Within DFT (r2SCAN), MnFe₁₄Si (Cmmm, No. 65) is found to have a single-crystal elastic constant C23 of 62.4 GPa.
Ba2Mn(PO4)2 (P21/c) (at 300 K) was studied in r2SCAN+U, where its four-phonon percentage of the total scattering rate of heat-carrying phonons equals 11 and its Wigner coherence term as a percentage of total κ_L equals 49.